crystal & symmetry & case & functional & static relative permittivity \\
\hline
GaPOS3 & P1, No. 1 & +2.4% uniaxial strain parallel to [001] & r2SCAN & 7 \\
InAlK2O4 & P2/m, No. 10 & - & PBEsol & 12 \\
In2YKI5Cl & P1, No. 1 & - & PBEsol & 11 \\
InAlLu2O6 & P21/c, No. 14 & - & PBEsol & 20 \\
pyrite-type magnesium dioxide & - & biaxially strained by -1.5% in the (001) plane, cell otherwise fixed & PBEsol+D3(BJ) & 6 \\
Föppl-structure dilithium peroxide & - & strained +4.5% in shear between [0001] and [11-20] & r2SCAN & 9 \\
CaBa2F6 & Immm, No. 71 & - & r2SCAN & 9 \\
Ca2KRbP2 & P4mm, No. 99 & - & PBEsol & 14 \\